Computed values

According to r2SCAN+rVV10, the reaction Zr(hfac)4* → Zr vacancy + Zr(hfac)4(g) at a top Zr atom (originally bonded to 6 F; already out on the surface, 6.4 Å from its lattice site) on fluorinated monoclinic ZrO2(-111), with 18.0 F per nm² (in a rebuilt form of the surface, 1.33 nm² cell) (remark: not checked against measurements; crowded by its periodic images; the last uptake includes an O atom's return to its site; the surface has many rebuilt forms, and lower ones may exist; the surface is metastable, as it has a lower form) has an energy change on desorption of the etch product of 2.77 eV.

At the RPBE//r2SCAN+rVV10 level, the reaction AlCl3(THF)* + 3 H* (on O) → Al vacancy holding 3 H + AlCl3(THF)(g) at a top Al atom (originally bonded to 3 O) on adsorbate-free α-Al₂O₃(0001) (1.37 nm^2 surface supercell) (remark: not checked against measurements; a state may be metastable) shows an energy change on desorption of the etch product of 0.80 eV.

At the RPBE//r2SCAN+rVV10 level, the reaction Al(CH3COO)* + 2 F* → Al vacancy + AlF2(CH3COO)(g) at a top Al atom (originally bonded to 5 F) on surface site with coordination number 5 on α-AlF₃(011̄2) (1.92 nm^2 surface supercell) (remark: not checked against measurements) shows an energy change on desorption of the etch product of 3.50 eV.

According to r2SCAN+rVV10, the reaction Co(OH)* + Cl* → Co vacancy + CoCl(OH)(g) at a top Co atom (originally bonded to 5 Cl) on CoCl2(10-14) (1.49 nm² cell) (remark: not checked against measurements) has an energy change on desorption of the etch product of 3.31 eV.

According to r2SCAN+rVV10, the reaction ZrI3* + F* → ZrFI3(g) at the added Zr atom (originally bonded to 6 F) on β-ZrF₄(100) plus one ZrF₄ formula unit (1.54 nm^2 surface supercell) (remark: not checked against measurements) has an energy change on desorption of the etch product of 1.76 eV.

According to rev-vdW-DF2//r2SCAN+rVV10, the reaction La(N2H4)2* + 3 Cl* → La vacancy + LaCl3(N2H4)2(g) at a top La atom (originally bonded to 8 Cl) on (101̄0) surface of LaCl₃ (1.96 nm^2 surface supercell) (remark: not checked against measurements; a state may be metastable) has an energy change on desorption of the etch product of 3.99 eV.